clean (0001)-oriented α-Al2O3 surface, surface Al atom (bonded to 6 O; 0.7 Å below the adsorbate-free surface's top heavy atom) beside reacted HCOOH (split into CHO2 (on Al) and H (on O)), coverage 0.73 per nm² | r2SCAN ΔSCF on r2SCAN+rVV10 geometries (remark: other products may be lower) | Al 2p3/2 CLS relative to the substrate component 0.05 eV | Al 2p3/2 XPS shift due to initial-state effects, measured from the substrate's own peak -0.17 eV | final-state contribution to the Al 2p3/2 core-level shift relative to the substrate peak 0.22 eV
(101) face of alpha-cristobalite SiO2 carrying 4.9 hydroxyls per square nanometre as single silanols, Al atom (in C4H10AlO4; bonded to 2 O, and to 2 O of the surface) of the adsorbed product of the step O-AlMe(OiPr)* + O3 → O-Al(OiPr)(OOOMe)* (earlier: AlMe2(OiPr) monomer binds at O-H and loses Me as CH4), coverage 0.61 per nm² | r2SCAN ΔSCF on r2SCAN+rVV10 geometries (remark: not checked against measurements; the product may have lower forms) | Al 2p3/2 binding energy shift vs. gaseous dimethylaluminum isopropoxide (reference Al bonded to O and 2 C) 0.84 eV | initial-state part of the Al 2p3/2 shift (relative to Al bonded to O and 2 C in gaseous AlMe2(OiPr)) 1.37 eV | final-state (screening) part of the Al 2p3/2 shift (relative to Al bonded to O and 2 C in gaseous AlMe2(OiPr)) -0.53 eV
bare NiAl(110) surface, surface Al atom (bonded to 6 Ni and 2 Al, and to C and Al of the adsorbate; 0.3 Å above the adsorbate-free surface's top heavy atom) beside intact adsorbed AlMe3, coverage 1.08 per nm² | r2SCAN ΔSCF on r2SCAN+rVV10 geometries (remark: its lab check passed, but had no case like this) | Al 2p3/2 CLS relative to the substrate component 0.27 eV | Al 2p3/2 XPS shift due to initial-state effects, measured from the substrate's own peak 0.33 eV | final-state contribution to the Al 2p3/2 core-level shift relative to the substrate peak -0.06 eV
(10-10)-oriented AlN whose outermost Al atoms each carry one NH2 and whose outermost N atoms each carry one H, Al atom (in AlBr2; bonded to 2 Br, and to 3 N of the surface) of the adsorbed product of the step N-H* + AlBr3 → N-AlBr2* + HBr, coverage 1.08 per nm² | PBEsol ΔSCF on r2SCAN+rVV10 geometries (remark: not checked against measurements; the product may have lower forms) | E_B(Al 2p3/2) − E_B(Al 2p3/2 of Al bonded to 3 Br in gas-phase AlBr3) -3.67 eV